DFT results

* Ag2CdP2S6, neutral P-on-Ag antisite in a sheet, 33-atom cell: vdW-DF2 (remark: doubtful) EA 4.37 eV
* Al2 Au1 Nb1 in P4/mmm, neutral Al on the Nb site, calculated in a cell of 32 atoms: PBEsol electronic density of states near the Fermi level (within about 0.4 eV) 0.430 states/eV per atom
* Cd1 Hg1 S1 Se1 in P3m1: PBEsol C33 87.85 GPa, C44 12.79 GPa, νH 0.375
* Ge1 S6 Se1 Sn3 Te1 in Cm: LDA theoretical VBM–CBM gap 0.00 eV
* In2GaAlAs4 in I-42m: HSE06 theoretical width of the largest electronic gap close to EF 1.169 eV, theoretical highest occupied to lowest unoccupied eigenvalue gap 1.169 eV
* Ag2 O4 Se1 in Fddd, (001) face, film 9.4 angstroms in thickness: BLYP+D3(BJ) (remark: doubtful: it includes the strain energy of another functional's geometry) specific surface energy 0.69 J/m²
* Nb2 S8 Sn1 Ti1 in C2: r2SCAN+D3(BJ) electronic density of states near the Fermi level (within about 0.4 eV) 0.428 states/eV per atom
* O14 S2 Te2 Yb2 Zn1 in P-1, Y substitutional on Yb, substituted fraction x = 1/4: HSE06 (remark: doubtful; 4f levels left out) theoretical width of the largest electronic gap close to EF 5.889 eV
* Ni2 Si1 Sr1 in Pmmn: LDA (remark: doubtful: it includes the strain energy of another functional's geometry) formation energy -0.54 eV atom⁻¹
* Mg1 N2 Zn2 in P-3m1, (11-20) face, film 9.9 angstroms in thickness: LDA theoretical VBM–CBM gap 0.45 eV
* Co1 Y3 in Pnma, (001) face, film 9.3 angstroms in thickness: HSE06 WF 3.28 eV
* Al1 Cu4 La2 Sn3 in P-4m2, neutral Al on the La site, calculated in a cell of 30 atoms: HSE06 electronic density of states near the Fermi level (within about 0.4 eV) 0.307 states/eV per atom
* Rb2RhF6 in P-3m1, neutral Li interstitial, 27-atom cell: vdW-DF2 net spin magnetic moment per cell 2 μB, largest on-site spin moment 0.644 μB
* Sr2CoPtO6, (100) film, about 8 Å thick, with Se for the outermost O: HSE06 WF 5.72 eV
* BaYCuSe3 in P21/m: PET-OMAD-S (machine-learned potential) bulk modulus 47 GPa
* C3 Sc4 in I-43d, W substitutional on Sc, substituted fraction x = 1/16: PBEsol optical reflectivity at a wavelength of 589 nm 46.76 %, k at 589 nm 2.295, refractive index at 193 nm 2.024, k at 193 nm 2.029